Simulation summary

Within r²SCAN+rVV10 with HSE06 band edges, a Sc₂S₃(001) [Fddd]/CdTe(110) [F-43m] stack is found to have a valence-band edge of Sc₂S₃ above that of CdTe of -0.734 eV and a conduction-band edge of Sc₂S₃ above that of CdTe of -0.0931 eV.

a La₂Pd₂O₅(100) [P4₂/m]/CuBS₂(101) [I-42d] stack was studied in r²SCAN+rVV10 with HSE06 band edges, where its valence-band edge of La₂Pd₂O₅ above that of CuBS₂ equals -0.536 eV and its conduction-band edge of La₂Pd₂O₅ above that of CuBS₂ equals -0.412 eV.

Within r²SCAN+rVV10 with HSE06 band edges, F-43m BeS(110) on P3121 AlAsO4(01-12) is found to have a valence-band edge of BeS above that of AlAsO₄ of 2.41 eV and a conduction-band edge of BeS above that of AlAsO₄ of 0.261 eV.

an AlAs(110) [F-43m]/BeS(110) [F-43m] stack was studied in r²SCAN+rVV10 with HSE06 band edges, where its valence-band edge of AlAs above that of BeS equals 1.69 eV and its conduction-band edge of AlAs above that of BeS equals -0.406 eV.